Computed values

compound; space group; theory; result
NiFeSnO4; Imma; r2SCAN+U; total magnetic moment per atom 0.00 Bohr magnetons per atom
In5 Mg6 Sb1; P2/m; r2SCAN meta-GGA; "In 5s orbital occupancy per atom 1.5; centre of gravity of the occupied In 5s states with respect to the Fermi energy -5.43 eV; In 5p orbital occupancy per atom 2.8; centre of gravity of the occupied In 5p states with respect to the Fermi energy -3.07 eV; Sb 5s orbital occupancy per atom 1.8; centre of gravity of the occupied Sb 5s states with respect to the Fermi energy -9.45 eV"
Ca2 Ir2 Pu1; Immm; r2SCAN meta-GGA; "mean atoms-in-molecules (AIM) charge on Ca 1.33 e; mean atoms-in-molecules (AIM) charge on Pu 0.75 e; mean atoms-in-molecules (AIM) charge on Ir -1.71 e"
Ga4 Pt1 Sn2 Sr2; I4/mmm; r2SCAN meta-GGA; "Sn 5s orbital occupancy per atom 1.4; centre of gravity of the occupied Sn 5s states with respect to the Fermi energy -7.59 eV; Sn 5p orbital occupancy per atom 2.8; centre of gravity of the occupied Sn 5p states with respect to the Fermi energy -3.31 eV"
F6 Fe1 Li1 Ni1; P4_2nm; r2SCAN+U; electron effective mass along the c axis 29 m_e
Bi2 Sb3; Cm; r2SCAN+rVV10; "Bi 6s orbital occupancy per atom 1.9; centre of gravity of the occupied Bi 6s states with respect to the Fermi energy -11.17 eV; Bi 6p orbital occupancy per atom 3.0; centre of gravity of the occupied Bi 6p states with respect to the Fermi energy -3.28 eV; Sb 5s orbital occupancy per atom 1.8; centre of gravity of the occupied Sb 5s states with respect to the Fermi energy -9.26 eV"
Ga3 Ge2 Nb1 O14 Sr3; P321; r2SCAN meta-GGA; "mean atoms-in-molecules (AIM) charge on Sr 1.68 e; mean atoms-in-molecules (AIM) charge on Ga 1.97 e; mean atoms-in-molecules (AIM) charge on Ge 2.41 e; mean atoms-in-molecules (AIM) charge on Nb 2.91 e; mean atoms-in-molecules (AIM) charge on O -1.33 e"
Ca3 Ga3 N5; P-1; r2SCAN shifted to the HSE06 gap; "direct absorption onset at α = 1 μm⁻¹ 3.02 eV; calculated offset of the absorption onset above the band gap 0.10 eV; direct absorption onset at α = 10 μm⁻¹ 4.07 eV; absorption coefficient at 589 nm from direct transitions 0.00 per μm; ideal solar cell efficiency for a 0.5 μm thick absorber with direct absorption only 4.4 %"